Calculated properties

Ag3SbS4 (space group Pmn21) / r2SCAN+SOC (remark: The undoped crystal's own electrons and holes change the coefficient by 10 μV/K or more up to 10¹⁸ per cm³ at 600 K and up to 10¹⁹ at 900 K, and the second set's often at heavier doping and lower temperature too. Those values, of which some even have their sign reversed, hang on the gap, and on giving electrons and holes the same relaxation time. r2SCAN usually makes a gap too narrow. HSE06 gives these bands a gap of 1.20 eV) / intrinsic electrical conductivity divided by the relaxation time at 300 K: 7.2e-05 ×10¹⁸ per Ω m s / intrinsic electrical conductivity divided by the relaxation time at 600 K: 0.031 ×10¹⁸ per Ω m s / intrinsic electrical conductivity divided by the relaxation time at 900 K: 0.29 ×10¹⁸ per Ω m s